Computed values

Calculations on the zirconium titanate (0 1 0) surface [P21/m, No. 11] (3.8 Å thick film) with AM05 yield an electron affinity χ of 3.4 eV.
With PBE, we obtain for TiO2(B) [C2/m] a shortest interatomic contact of 1.771 Å.